First-principles data

With SG4, we obtain for Ba₂Al₃GaO₈ (#143) a cell volume per atom of 15.0 Å³/atom. Calculations on Ca2HfTiO6 (I4/m) (at 3 GPa) with DFT-PBEsol yield a cell volume per atom of 11.7 Å³/atom. Calculations on Pd₇AgCuSn₃ (#44) with DFT-PBEsol yield a cell volume per atom of 15.7 Å³/atom. Calculations on NiCo2CuAl4 (R-3m) with DFT-PBEsol yield a cell volume per atom of 11.8 Å³/atom. Calculations on Cd4Te3Se (P-43m) (-0.8% biaxial strain in the (001) plane) with DFT-PBEsol yield a cell volume per atom of 32.2 Å³/atom. Calculations on Bi4Se7S (Cm) (-0.8% uniaxial strain along [010]) with PET-OMAD-S+D3(BJ) (machine-learned potential) yield a cell volume per atom of 24.5 Å³/atom. With r²SCAN+rVV10, we obtain for Cu₃CdSn₂O₆ (#99) a cell volume per atom of 12.7 Å³/atom. Calculations on ordered Ga₀.₅Al₀.₅Sb (#160) with DFT-PBEsol yield a cell volume per atom of 29.0 Å³/atom.